Task: estimate the HSE06 result for the carbon interstitial in monoclinic HfO2 (μ_tot(q = 0) = 0 μB, μ_tot(q = -1) = 1 μB, q = 0 in a metastable atomic configuration) (remark: one charge is never the lowest (negative U); such barriers missed their lab check, and real ones can be far lower).
Answer: classical electron capture barrier at charge 0 from the configuration coordinate diagram 0.05 eV and Marcus electron-capture barrier, q = 0 0.03 eV